Computed values

r2SCAN predicts that the (100) surface of YNbO4 [P21] (5.1 Å film) (remark: doubtful) has a surface energy per unit area of 1.0 J/m2. PET-OMat-S (machine-learned potential) predicts that a (111) slab of L12 Fe3Ge (8.3 Å film) has a surface energy per unit area of 1.6 J/m2. r2SCAN predicts that a (010) slab of GeSiO4 [P21/c, No. 14] (8.7 Å film) has a surface energy per unit area of 1.2 J/m2. PBE gives the (110) surface of rock-salt SnAs [Fm-3m] (8.1 Å film) (remark: doubtful: it includes the strain energy of another functional's geometry) a surface energy per unit area of 0.4 J/m2. PET-OMAD-S (machine-learned potential) predicts that the (100) surface of Nb2C [Pnma] (16.3 Å film) has a surface energy per unit area of 3.0 J/m2. PBE gives a (010) slab of Zr2GaBi [Amm2, No. 38] (7.8 Å film) (remark: doubtful: it includes the strain energy of another functional's geometry) a surface energy per unit area of 1.3 J/m2. PBE+D3(BJ) predicts that the (110) surface of MgO [Fm-3m] (4.5 Å film) (remark: doubtful: it includes the strain energy of another functional's geometry) has a surface energy per unit area of 2.8 J/m2. As measured, MgO (Fm-3m) has a mean surface energy of 1.2 J/m² (approximate). PBEsol predicts that the (010) surface of IrPtGeSi [P21/m] (7.2 Å film) has a surface energy per unit area of 1.9 J/m2.